{"compound": "tetragonal RbFeTe2", "space_group": "I-4m2", "method": "r²SCAN", "crystal density [g/cm³]": 4.86, "energy relative to competing phases [meV atom⁻¹]": 83, "cohesive energy E_c [eV atom⁻¹]": 3.06}